We ran DFT-r2SCAN on Ir4CoRu4 (Imm2, #44) (remark: doubtful: it includes the strain energy of another functional's geometry) and found that its mixing energy relative to Ir4Co5 and Ir4Ru5 in the I4/mmm structure is 48.07 meV/atom.